DFT results

formula, symmetry, theory, remark, "μe,ab (300 K) [cm²/(V s)]", hole mobility along the c axis at 300 K [cm²/(V s)]
BGaP2, P-4m2, PBEsol on HSE06 bands+SOC, doubtful, 895.0, 733.9